BaSi₄O₉ (space group C2), at the lattice parameters of PbSi₄O₉ / HISS / calculated E_gap: 7.4 eV